Simulation summary

α-In₂Se₃-type Ga₂Se₃ monolayer, relaxed from an initially polar configuration at a biaxial strain of +4%, lower cations in fourfold and upper cations in sixfold coordination | HSE06 on r2SCAN+rVV10 geometries (remark: not checked against measurements; another form is lower than the polar one) | calculated band gap: 1.5 eV
ZrO₂ in the tetragonal P42/nmc structure with Ba replacing 6.25% of the cations, charge-balanced by vacancies on 3.12% of the O sites, in-plane cell vectors of the polar phase's (111) plane scaled by 0% biaxial strain, own orientation of lowest energy, one special quasi-random Zr₃₀Ba₂O₆₂ cell | HSE06 on r2SCAN+rVV10 geometries (remark: not checked against measurements; the tetragonal cell is distorted, and is tetragonal only on average) | calculated band gap (counting any defect levels): 5.2 eV
wurtzite Al₀.₆₇Sc₀.₃₃N doped with 16.7% La on the cation sites, cell and ions relaxed to zero stress, single Al₂₄Sc₁₆La₈N₄₈ SQS cell | LDA (remark: the same calculation in HSE06 missed its lab check) | calculated band gap (counting any defect levels): 2.1 eV
zinc-blende-type AlN alloyed with Zn and W at cation fractions of 25% and 8.33%, respectively, cell and ions relaxed to zero stress, single Al₃₂Zn₁₂W₄N₄₈ SQS cell | r²SCAN (remark: the same calculation in HSE06 missed its lab check) | calculated band gap (counting any defect levels): 1.2 eV
wurtzite AlN doped with 4.17% Cr on the cation sites, cell and ions relaxed to zero stress, single Al₄₆Cr₂N₄₈ SQS cell | HSE06 (remark: this method missed its lab check) | calculated band gap (counting any defect levels): 2.4 eV
Al₀.₆₇Sc₀.₃₃N in the NaCl (B1) structure containing 16.7% gallium on the metal sites, cell and ions relaxed to zero stress, single Al₂₄Sc₁₆Ga₈N₄₈ SQS cell | HSE06 on r2SCAN+rVV10 geometries (remark: this method missed its lab check) | calculated band gap (counting any defect levels): 2.7 eV
planar-constrained hexagonal h-GaN with 33.3% of the cations replaced by In, epitaxially strained to the (0001) plane of the wurtzite phase at -3% biaxial strain, single Ga₃₂In₁₆N₄₈ SQS | HSE06 on r2SCAN+rVV10 geometries (remark: this method missed its lab check) | calculated band gap (counting any defect levels): 1.9 eV
Pca2_1 Hf₀.₅Zr₀.₅O₂:(Y,Sc) with 6.25% Y and 6.25% Sc on the cation sublattice and 3.12% charge-compensating V_O on the O sublattice, cell and ions relaxed to zero stress, single Hf₁₄Zr₁₄Y₂Sc₂O₆₂ SQS cell | HSE06 on r2SCAN+rVV10 geometries (remark: not checked against measurements; the polar phase is strongly distorted) | calculated band gap (counting any defect levels): 5.5 eV
planar-constrained hexagonal h-Al₀.₈₃Sc₀.₁₇N with 4.17% of the cations replaced by In, cell and ions relaxed to zero stress, single Al₃₈Sc₈In₂N₄₈ SQS cell | PBEsol (remark: the same calculation in HSE06 missed its lab check) | calculated band gap (counting any defect levels): 2.2 eV
sphalerite-type Al₀.₈₃Sc₀.₁₇N with Y occupying 8.33% of the cation sublattice, cell and ions relaxed to zero stress, single Al₃₆Sc₈Y₄N₄₈ SQS cell | LDA (remark: the same calculation in HSE06 missed its lab check) | calculated band gap (counting any defect levels): 2.8 eV
zinc blende GaN with Y on 41.7% of the cation sites, stress-free, one quasi-random Ga28Y20N48 cell | r²SCAN (remark: the same calculation in HSE06 missed its lab check) | calculated band gap (counting any defect levels): 2.0 eV
anatase TiO₂ supercell of 8 formula units with 1 Sc substituting for Ti and 1 Cl for O, relaxed to zero stress, lowest-energy configuration sampled, SG P1 | DD-PBE0 on r2SCAN+rVV10 geometries (remark: not checked against measurements; functionals give different space groups) | calculated band gap: 3.6 eV
t-ZrO₂ (P42/nmc), epitaxial constraint: polar phase (011), biaxial strain 0%, orientation chosen by lowest energy for this phase | PBEsol (remark: not checked against measurements) | calculated band gap: 4.1 eV
the 180° domain wall on (10-10) in wurtzite ZnO, the zigzag inversion boundary IDB*, at -1% biaxial strain across the polar axis | r2SCAN+rVV10 (remark: not checked against measurements; small changes of the gap are unreliable) | calculated band gap (of a single domain, on the supercell's k-mesh): 1.2 eV | calculated band gap (with the walls, on the supercell's k-mesh): 1.2 eV | ΔE_VBM relative to a single domain: 0.05 eV | CBM relative to the single-domain CBM: 0.03 eV
Sr-site-substituted SrTiO₃ in the perovskite structure (4 Ba per 8 f.u.), one quasi-random cell, (001) film at -2% biaxial strain, space group P42mc | HSE06 on r2SCAN+rVV10 geometries (remark: not checked against measurements; for one orientation of the dopants) | calculated band gap: 3.4 eV
In:HfO₂ in the non-polar Pbcn phase, with In on 6.25% of cation sites and compensating V_O on 1.56% of O sites, cell and ions relaxed to zero stress, single Hf₃₀In₂O₆₃ SQS cell | r2SCAN+rVV10 (remark: not checked against measurements) | calculated band gap (counting any defect levels): 3.6 eV
wurtzite AlN with Sc on 4.17% of the cation sites, stress-free, one quasi-random Al46Sc2N48 cell | HSE06 (remark: this method missed its lab check) | calculated band gap (counting any defect levels): 5.6 eV
anatase TiO2 with 1 Sc for Ti and 1 P for Ti in 8 formula units, lowest arrangement found, stress-free, space group Cm | HSE06 on r2SCAN+rVV10 geometries (remark: not checked against measurements) | calculated band gap: 4.0 eV
wurtzite AlN with Mg on 12.5% of the cation sites and compensating vacancies on 4.17% of the N sites, cell and ions relaxed to zero stress, single Al₄₂Mg₆N₄₆ SQS cell | HSE06 (remark: this method missed its lab check) | calculated band gap (counting any defect levels): 2.0 eV
Ca,O-codoped wurtzite Al₀.₆₇Sc₀.₃₃N with 8.33% of the cation sites occupied by Ca and 8.33% of the anion sites by O, cell and ions relaxed to zero stress, single Al₂₈Sc₁₆Ca₄N₄₄O₄ SQS cell | HSE06 on r2SCAN+rVV10 geometries (remark: this method missed its lab check) | calculated band gap (counting any defect levels): 4.3 eV
Pca2₁ HfO₂ with 6.25% Sc on cation sites, compensated by vacancies on 1.56% of O sites, (111)-oriented film at +2% biaxial strain, single Hf₃₀Sc₂O₆₃ special quasirandom structure | r²SCAN (remark: not checked against measurements) | calculated band gap (counting any defect levels): 4.1 eV
vacancy-compensated Mg-doped HfO₂ in the antipolar Pbca structure, 3.12% Mg on cation sites, 1.56% V_O on O sites, in-plane cell vectors of the polar phase's (111) plane scaled by +3% biaxial strain, own orientation of lowest energy, one special quasi-random Hf₃₁MgO₆₃ cell | HSE06 on r2SCAN+rVV10 geometries (remark: not checked against measurements) | calculated band gap (counting any defect levels): 5.6 eV
planar-constrained hexagonal h-GaN with 4.17% of the cations replaced by B, epitaxially strained to the (0001) plane of the wurtzite phase at 0% biaxial strain, single Ga₄₆B₂N₄₈ SQS | HSE06 on r2SCAN+rVV10 geometries (remark: this method missed its lab check) | calculated band gap (counting any defect levels): 3.5 eV
GaN (wurtzite), Zn content 25% and Si content 25% of cation sites, zero stress, single Ga₂₄Zn₁₂Si₁₂N₄₈ SQS, lowest-energy unconstrained switching path found, 48 f.u. reversed | HSE06 on r2SCAN+rVV10 geometries | calculated band gap (at the transition state): 2.6 eV
wurtzite ZnO doped with 25% Cd on the cation sites, (0001)-oriented film at +1% biaxial strain, single Zn₃₆Cd₁₂O₄₈ special quasirandom structure | LDA (remark: the same calculation in HSE06 missed its lab check) | calculated band gap (counting any defect levels): 0.4 eV
TiO₂:Mg (rutile, 1 Mg_Ti + 1 V_O in 8 f.u.), most stable structure found, monoclinic Cm, (110) film epitaxially constrained to IrO₂ | r2SCAN+rVV10 (remark: not checked against measurements; for one orientation of the dopants) | calculated band gap: 2.6 eV
5-layer stack of WS2 in AbA BcB CaC AbA BaB stacking, sites labeled bottom to top, uppercase for anions and lowercase for cations | r2SCAN+rVV10 (remark: not checked against measurements) | calculated band gap: 1.2 eV
AlN (wurtzite), Li content 2.08% and Hf content 4.17% of cation sites, cell and ions relaxed to zero stress, single Al₄₅Hf₂LiN₄₈ SQS cell | HSE06 (remark: this method missed its lab check) | calculated band gap (counting any defect levels): 4.6 eV
perovskite BaTiO3 with 5 Hf for Ti in 8 formula units, one quasi-random cell, stress-free, space group Amm2 | r2SCAN+rVV10 (remark: not checked against measurements) | calculated band gap: 3.1 eV
Pca2₁ Hf₀.₅Zr₀.₅O₂ with 6.25% Y on cation sites, compensated by vacancies on 1.56% of O sites, in-plane cell vectors of the polar phase's (111) plane scaled by -2% biaxial strain, own orientation of lowest energy, one special quasi-random Hf₁₅Zr₁₅Y₂O₆₃ cell | HSE06 on r2SCAN+rVV10 geometries (remark: not checked against measurements) | calculated band gap (counting any defect levels): 4.9 eV
bilayer of H-MoSTe (Te-Mo-S from the bottom) on WSe2 in AbA BcB stacking, site order bottom to top, uppercase = anion, coherently strained layers | rev-vdW-DF2 with spin-orbit coupling (remark: not checked against measurements) | calculated band gap: 0.8 eV
wurtzite AlN doped with 8.33% Cr on the cation sites, cell and ions relaxed to zero stress, single Al₄₄Cr₄N₄₈ SQS cell | PBEsol (remark: the same calculation in HSE06 missed its lab check) | calculated band gap (counting any defect levels): 0.0 eV